Calculations on A15 V3Al ((001)-plane biaxial strain: +1%) with LDA (VWN) yield a DOS near EF (about ±0.2 eV) of 1.738 states/eV per atom.